Calculated properties

When MgF2 [P42/mnm] (rutile-type structure, in shear on (010) along [001], other stresses relaxed) is calculated with r²SCAN, the Mg-F bond length (most elongated bond of this type) under a shear strain of 17.5% is 2.005 angstrom, the Mg-F bond length (most elongated bond of this type) under a shear strain of 21% is 2.018 angstrom, the Mg-F bond length (most elongated bond of this type) under a shear strain of 24.5% is 2.034 angstrom, the Mg-F bond length (most elongated bond of this type) under a shear strain of 28% is 2.051 angstrom, the Mg-F bond length (most elongated bond of this type) under a shear strain of 31.5% is 2.071 angstrom and the Mg-F bond length (most elongated bond of this type) under a shear strain of 35% is 2.095 angstrom.